Within r2SCAN, Y₅HfRh₆ [Immm] is found to have a mean interband ε2 from 800 to 2500 nm of 32.
Within r2SCAN, ScZr3Rh12 [P4/mmm] (remark: metallic, and in good metals electrons carry most of the heat) is found to have a bulk over shear modulus of 1.99, a longitudinal sound speed of 5.90 km/s, a transverse sound speed of 3.23 km/s, a mean sound speed of 3.61 km/s, a Debye temperature of 435 K and a minimum lattice thermal conductivity of 1.1 W/(m K).
Within r2SCAN, YIrSi₂ [Cmcm] is found to have a colour CIELAB (L*) of 78, a colour CIELAB (a*) of -3, a colour CIELAB (b*) of 11 and a colour CIELAB (C*) of 11.
CaMnGe₂O₆ [C2/c] was studied in r2SCAN+U, where its bulk over shear modulus equals 2.13, its longitudinal sound speed equals 6.03 km/s, its transverse sound speed equals 3.24 km/s, its mean sound speed equals 3.61 km/s, its Debye temperature equals 465 K and its minimum lattice thermal conductivity equals 1.3 W/(m K).
Ca₂Zn [I4/mcm] was studied in r2SCAN, where its bulk modulus equals 28 GPa.
ZrPdCuSi₂ [I4̄m2] was studied in r2SCAN, where its reflectance (450 nm) equals 50 %, its reflectance (550 nm) equals 51 %, its reflectance (633 nm) equals 51 % and its reflectance (650 nm) equals 50 %.
Within r2SCAN, Ti₈Ga₂C₃N₃ [P3̄m1] is found to have a width of hyperbolic range of 0.00 eV and a mean interband ε2 from 800 to 2500 nm of 36.
Within r2SCAN + SOC, C₁₃H₆F₅N [P1̄] is found to have a valence spin splitting of 0.00 meV, a valence spin splitting coefficient α of 0.00 eV Å, a conduction spin splitting of 0.00 meV and a conduction spin splitting coefficient α of 0.00 eV Å.
MgTa₆C₃S₆ [C2/m] was studied in r2SCAN, where its nearest neighbours (Ta–C) equals 2.22 Å, its nearest neighbours (Ta–S) equals 2.51 Å and its nearest neighbours (Mg–S) equals 2.55 Å.
Sc₄AsP₂S [P2/m] was studied in r2SCAN, where its quadrupole coupling size (S) equals 0.979 MHz and its highest NQR line (S) equals 0.500 MHz.
Within r2SCAN, MnFeCo₄Ga₂ [R3̄m] is found to have a bulk modulus of 188 GPa.
Within r2SCAN+U, SrCu₃O₄ [Pm3̄n] is found to have a magnetic moment of 0.0 μB per atom.
Within r2SCAN+U+rVV10, VSe₂F₅ [P1̄] is found to have a magnetic moment of 0.0 μB per atom.
ScNb₆Sn₅ [R3̄m] was studied in r2SCAN, where its nearest neighbours (Nb–Nb) equals 2.81 Å, its nearest neighbours (Nb–Sn) equals 2.89 Å and its nearest neighbours (Sc–Sn) equals 2.89 Å.
MoPt₂ [I4/mmm] was studied in r2SCAN, where its colour CIELAB (L*) equals 84, its colour CIELAB (a*) equals 0.00, its colour CIELAB (b*) equals 5 and its colour CIELAB (C*) equals 5.
CaCo2C2 [I4/mmm] was studied in r2SCAN, where its quadrupole coupling size (Co) equals 8.22 MHz, its highest NQR line (Co) equals 1.76 MHz, its field gradient Vzz (C) equals 0.07 ×10²¹ V/m² and its field gradient's asymmetry (C) equals 0.00.